Calculated properties

Ba5Ag2Bi (I4/mcm) | r2SCAN meta-GGA (remark: the magnetic order is undecided) | magnetic moment per atom: 0.04 μ_B/atom
Ta2W3Re2 (I4/mmm) | r2SCAN meta-GGA | magnetic moment per atom: 0.00 μ_B/atom
GdCuS2 (P21/c) | r2SCAN meta-GGA (remark: the magnetic order is undecided) | magnetic moment per atom: 0.00 μ_B/atom
ScGe3Te6 (P21/m) | r²SCAN+rVV10 | magnetic moment per atom: 0.00 μ_B/atom